Simulation summary

## MgRh₆Ge₄ in P6̄m2
r2SCAN meta-GGA results
mean Mg Bader volume: 6.6 Å^3
mean Rh Bader volume: 17.4 Å^3
mean Ge Bader volume: 13.7 Å^3

## Rh2ZnIn in P4/mmm
r2SCAN meta-GGA results
mean Rh Bader volume: 17.1 Å^3
mean Zn Bader volume: 11.0 Å^3
mean In Bader volume: 14.2 Å^3

## YIr2AlB in Cmcm
r2SCAN meta-GGA results
mean Y Bader volume: 14.7 Å^3
mean Ir Bader volume: 25.5 Å^3
mean Al Bader volume: 5.7 Å^3
mean B Bader volume: 9.7 Å^3

## Y2ScCrS6 in P21/c
r2SCAN meta-GGA results
mean Y Bader volume: 14.4 Å^3
mean Sc Bader volume: 9.8 Å^3
mean Cr Bader volume: 9.6 Å^3
mean S Bader volume: 25.5 Å^3

## PaOI₃ in C2/m
r²SCAN+rVV10 results
mean Pa Bader volume: 18.4 Å^3
mean O Bader volume: 12.9 Å^3
mean I Bader volume: 47.0 Å^3

## Pt₇Ga in Fm3̄m
r2SCAN meta-GGA results
mean Pt Bader volume: 15.8 Å^3
mean Ga Bader volume: 10.5 Å^3

## perovskite MgCoH₃
r2SCAN meta-GGA results
mean Mg Bader volume: 5.5 Å^3
mean Co Bader volume: 12.4 Å^3
mean H Bader volume: 6.0 Å^3

## ε-W₂C
r2SCAN meta-GGA results
mean W Bader volume: 14.2 Å^3
mean C Bader volume: 9.1 Å^3

## MnGa2S4 in I-42m
r2SCAN meta-GGA results
mean Mn Bader volume: 14.1 Å^3
mean Ga Bader volume: 12.5 Å^3
mean S Bader volume: 28.1 Å^3

## Rb₂Mo₉S₁₁ in R3̄c
r2SCAN meta-GGA results
mean Rb Bader volume: 27.0 Å^3
mean Mo Bader volume: 13.7 Å^3
mean S Bader volume: 26.0 Å^3

## Ta₄Mo₅ in I4/mmm
r2SCAN meta-GGA results
mean Ta Bader volume: 16.3 Å^3
mean Mo Bader volume: 16.8 Å^3

## CoNiP₆ in C2/m
r2SCAN meta-GGA results
mean Co Bader volume: 10.4 Å^3
mean Ni Bader volume: 10.7 Å^3
mean P Bader volume: 15.8 Å^3